We ran rSCAN on Mg2Pt6B (magnesium platinum boride) [Fm-3m, #225] and found that its density of states within about 0.2 eV of the Fermi energy is 0.530 states/eV per atom.
We ran HSE on CsCl-type cobalt monoaluminide (+4.5% shear deformation between [001] and [110]) and found that its density of states within about 0.2 eV of the Fermi energy is 0.199 states/eV per atom, its ⟨vF⟩ is 3.625 10⁵ m/s, its total energy per atom referenced to zero strain is 12.02 meV per atom and its shearing stress (τ) is 7.706 GPa.
When the Pd-Ag-Al compound PdAgAl2 [P4/mmm, #123] is calculated with HSEsol, the density of states within about 0.2 eV of the Fermi energy is 0.169 states/eV per atom and the ⟨vF⟩ is 13.11 10⁵ m/s.
We ran HSE on the Y-Rh-Cu compound Y2Rh2Cu [Immm, #71] and found that its density of states within about 0.2 eV of the Fermi energy is 0.383 states/eV per atom, its modulus of rigidity (Hill average) is 34.77 GPa, its VRH Young's modulus is 94.51 GPa, its ν_VRH is 0.359, its isotropic aggregate VP is 4.537 km/s and its polycrystalline transverse sound velocity is 2.126 km/s.
When WVS3Se [P3m1, #156] is calculated with SCAN+rVV10, the density of states within about 0.2 eV of the Fermi energy is 0.207 states/eV per atom, the spin polarization near the Fermi level is -68.06 % and the maximum site-projected spin moment is 0.975 μ_B.
When Co2Zn2Si (cobalt zinc silicide) [P-3m1, #164] is calculated with MS2, the density of states within about 0.2 eV of the Fermi energy is 0.560 states/eV per atom.
When the Ta-V-Mo compound TaV2Mo3 [Cmmm, #65] is calculated with vdW-DF2, the density of states within about 0.2 eV of the Fermi energy is 0.653 states/eV per atom.
When the Pt-Au-Ga compound PtAuGa [P63/mmc, #194] is calculated with WC, the density of states within about 0.2 eV of the Fermi energy is 0.345 states/eV per atom.
When LaPdAsF [P4/nmm, #129] is calculated with r²SCAN+SOC, the density of states within about 0.2 eV of the Fermi energy is 0.898 states/eV per atom.
We ran HSE on Ca2Au3 [P-3m1] and found that its density of states within about 0.2 eV of the Fermi energy is 0.304 states/eV per atom, its C11 is 49.74 GPa, its C12 is 42.55 GPa, its C13 is 28.25 GPa, its C33 is 87.82 GPa and its C44 is 1.49 GPa.
When inverse Heusler Fe2CoSi [F-43m, #216] (+1.5% biaxial strain parallel to (001), zero out-of-plane strain) is calculated with PBEsol+SOC, the density of states within about 0.2 eV of the Fermi energy is 0.449 states/eV per atom, the maximum site-projected spin moment is 2.626 μ_B and the maximum absolute m_orb over all atomic sites is 0.049 μ_B.
We ran HSE on Mg2ZrTaN4 (magnesium zirconium tantalum nitride) [P2/m, #10] and found that its density of states within about 0.2 eV of the Fermi energy is 0.168 states/eV per atom.
We ran rev-vdW-DF2 on dinickel boride [I4/mcm, #140] ([001] axis strained uniaxially by -1.2%) and found that its density of states within about 0.2 eV of the Fermi energy is 0.621 states/eV per atom.
We ran WC on NbPdGe (niobium palladium germanide) [P-6m2, #187] and found that its density of states within about 0.2 eV of the Fermi energy is 0.713 states/eV per atom.
When D019 MoIr3 (+0.75% biaxial strain parallel to (0001)) is calculated with HSE, the density of states within about 0.2 eV of the Fermi energy is 0.418 states/eV per atom, the total energy per atom referenced to zero strain is 3.991 meV per atom and the mean in-plane stress σ∥ (positive = tensile) is 5.830 GPa.
We ran LDA on KInGe (potassium indium germanide) [P-6m2, #187] and found that its density of states within about 0.2 eV of the Fermi energy is 0.105 states/eV per atom.